{"compound": "reaction Ru(C2H5)Cp(CO)2* + H* → Ru(C2H5)(CO)2* + CpH* on Ru(0001) precovered with 10.1 H per nm²", "system": "1.59 nm² cell", "method": "RPBE//rev-vdW-DF2", "remark": "the layer rearranges into a higher form than its reference, and a lower one may exist; the search may have missed a lower arrangement of the layer; a lower path, on which other bonds change too, may exist; only an estimate, as no saddle converged; the clean surface's cell may differ in width; the clean surface's value is doubtful", "ΔΔE_TS (covered − clean, each vs. gas phase) [eV]": 0.69}
{"compound": "H2(ads) → 2 H(ads) on Ir(111) covered with 1.9 CH2CHCH2 nm⁻²", "system": "1.03 nm² cell", "method": "r2SCAN+rVV10//rev-vdW-DF2", "remark": "the same calculation in rev-vdW-DF2 missed its lab check on clean surfaces' barriers; the saddle is mainly another motion than the bond's breaking; the clean surface's value is doubtful", "ΔΔE_TS (covered − clean, each vs. gas phase) [eV]": 0.05}
{"compound": "reaction H2* → 2 H* on Si-terminated tetragonal MoSi2(112) precovered with 12.1 Si per nm²", "system": "1.24 nm² cell", "method": "optB88-vdW//rev-vdW-DF2", "remark": "the same calculation in rev-vdW-DF2 missed its lab check on clean surfaces' barriers; the surface itself rearranges; the layer rearranges into a lower form than its reference; it binds differently on the clean surface", "ΔΔE_TS (covered − clean, each vs. gas phase) [eV]": -0.01}
{"compound": "the reaction MoH2Cp2* → MoH2(cyclo[CCHCHCHCH])(Cp)* + H* on Mo(110) precovered with 11.4 O per nm²", "system": "1.75 nm² cell", "method": "r2SCAN+rVV10//rev-vdW-DF2", "remark": "the same calculation in rev-vdW-DF2 missed its lab check on clean surfaces' barriers; the layer has a lower arrangement that the search missed; the barrier may be far too high, as the path may not begin at the reactant's lowest pose; the layer rearranges into a higher form than its reference, and a lower one may exist; it binds differently on the clean surface", "ΔΔE_TS (covered − clean, each vs. gas phase) [eV]": 3.20}
{"compound": "HCOOH* → COOH* + H* on Rh(111) precovered with 9.9 CO/nm²", "system": "1.01 nm² cell", "method": "RPBE//rev-vdW-DF2", "remark": "the clean surface's value is doubtful", "ΔΔE_TS (covered − clean, each vs. gas phase) [eV]": 1.12}
{"compound": "surface reaction Al(CH3)2Cl(a) → Al(CH3)2(a) + Cl(a) on the Al termination of θ-CuAl2(001) in the presence of preadsorbed N (10.9 atoms per nm²)", "system": "1.46 nm² cell", "method": "r2SCAN+rVV10//rev-vdW-DF2", "remark": "the same calculation in rev-vdW-DF2 missed its lab check on clean surfaces' barriers; the surface itself rearranges; may include a further rebuilding of the surface; it binds differently on the clean surface", "ΔΔE_TS (covered − clean, each vs. gas phase) [eV]": -0.54}
{"compound": "decomposition of SiHCl3* to SiCl3* + H* over Co/Si-terminated CoSi(100) in the presence of preadsorbed atomic oxygen (7.7 atoms/nm²)", "system": "1.17 nm² cell", "method": "r2SCAN+rVV10//rev-vdW-DF2", "remark": "the same calculation in rev-vdW-DF2 missed its lab check on clean surfaces' barriers; the layer has a lower arrangement that the search missed; the surface itself rearranges; the energy of spin polarization is rev-vdW-DF2's; counts from the reactant's rearranged layer; the barrier may be too low, as DFT didn't follow the whole path; the slab's lower magnetic state isn't used; it binds differently on the clean surface; the clean surface's value is doubtful", "ΔΔE_TS (covered − clean, each vs. gas phase) [eV]": 0.60}